Calculated properties

## Cs5Cl4I (P4/mmm)
PET-MAD-S 1.6 (machine-learned potential) results
volume: 44.1 Å3/atom